Calculated properties

When ScAu3 [I4/mmm] is calculated with DFT-r2SCAN, the mean atomic volume is 18.0 Å³/atom.
We ran r2SCAN+rVV10 on BaScTe₃ [Pnma] and found that its NN Sc–Te separation is 2.85 Å and its NN Ba–Te separation is 3.49 Å.
When RbCu₂IBr₂ [P2₁/m] is calculated with r2SCAN+rVV10, the E_f is -0.85 eV/atom.
When La3SeS2 [Immm] is calculated with r2SCAN+rVV10, the free-carrier plasma frequency is 5.29 eV, the vF,rms is 6.79 ×10⁵ m/s, the figure of merit ρ0λ is 12.7 ×10⁻¹⁶ Ω m², the smallest intraband plasma frequency is 4.93 eV, the ħω_p (max) is 5.62 eV and the best-axis ρλ is 11.6 ×10⁻¹⁶ Ω m².
We ran r2SCAN+rVV10 on C₁₅H₁₈N₄ [P1̄] and found that its computed VBM–CBM gap is 1.76 eV.
When Lu₂W₃O₁₂ [C2/c] is calculated with r2SCAN shifted to the HSE06 gap, the real part of the refractive index for E ∥ b at 589 nm is 2.07, the refractive index at 589 nm in a direction 34° from the a axis is 2.11 and the n (λ = 589 nm, E at 54° to c) is 2.15.
When TbAc₂InO₆ [P2₁/c] is calculated with DFT-HSE06 (remark: 4f levels left out), the computed VBM–CBM gap is 5.07 eV.
We ran DFT-r2SCAN on Rh2IrPt [Pmmm] and found that its E_f is -0.03 eV/atom.